Computed values

Task: estimate the rVV10 result for Cd1 F4 In2 (I4/mmm).
Answer: bulk modulus 35 GPa

Q: What does HSE06+D3(BJ) give for In4Se3S (R3m)?
A: The bulk modulus is 33 GPa.

Q: What does PET-MAD-S 1.6 (machine-learned potential) give for Au2 Ga1 Sn1 Sr1 (I-4m2)?
A: The bulk modulus is 68 GPa.

Q: What does PET-OMat-S (machine-learned potential) give for GaIn3As2PSb (Cm)?
A: The bulk modulus is 49 GPa.

Q: What does PET-OMat-S (machine-learned potential) give for LaCd2HgSi (I4mm)?
A: The bulk modulus is 66 GPa.

Q: What does PET-OMat-S (machine-learned potential) give for La1 Pd1 Si1 Zn2 (Imm2)?
A: The bulk modulus is 88 GPa.

Q: What does PET-OMAD-S (machine-learned potential) give for Be1 Mg1 Se2 (P-4m2)?
A: The bulk modulus is 58 GPa.

Q: What does SevenNet-l3i5 (machine-learned potential) give for Ca1 La1 Pd1 (Cmcm)?
A: The bulk modulus is 34 GPa.

Q: What does optPBE-vdW give for Sr2Mg2SiGe (Pmc21)?
A: The bulk modulus is 42 GPa.

Q: What does MACE-MPA-0 (machine-learned potential) give for Zn3Pt6CoNi2 (C2/m)?
A: The bulk modulus is 197 GPa.

Task: estimate the hybrid DFT (HSE06) result for In1 Mg1 Ni1 Rh1 (F-43m).
Answer: bulk modulus 136 GPa

Q: What does DFT-PBEsol give for Ca1 Mg1 N2 Rh2 (P4/mmm)?
A: The bulk modulus is 130 GPa.

Task: estimate the DFT-PBEsol result for Br4 In1 Na1 Rb2 (P2/m).
Answer: bulk modulus 17 GPa

Q: What does DFT (r2SCAN) give for Ag1 O2 Sr1 (P4/mmm)?
A: The bulk modulus is 106 GPa.

Q: What does hybrid DFT (HSE06) give for Zr4Si2CN (P-3m1)?
A: The bulk modulus is 172 GPa.

Task: estimate the DFT-PBEsol result for Mg2Ni3In (R-3m).
Answer: bulk modulus 113 GPa

Q: What does hybrid DFT (HSE06) give for ordered ZrTe0.25S0.75 (Pmm2)?
A: The bulk modulus is 129 GPa.

Task: estimate the PET-OMat-S (machine-learned potential) result for B2 Nb1 W1 (Pmc21).
Answer: bulk modulus 292 GPa

Q: What does PET-OMat-S (machine-learned potential) give for YTiNbIr2 (I-4m2)?
A: The bulk modulus is 152 GPa.

Q: What does DFT-PBEsol give for La2Ni4AsPN2 (Amm2)?
A: The bulk modulus is 163 GPa.

Task: estimate the DFT-PBEsol result for Mg3Ir2Ag (P4/mmm).
Answer: bulk modulus 118 GPa

Q: What does DFT (LDA) give for S1 Sb1 Sc2 (P-6m2)?
A: The bulk modulus is 89 GPa.

Q: What does hybrid DFT (HSE06) give for Bi1 Cs2 F6 (P-3m1)?
A: The bulk modulus is 18 GPa.

Q: What does MACE-MPA-0 (machine-learned potential) give for ordered Zr0.5Ti0.5VO4 (P1)?
A: The bulk modulus is 152 GPa.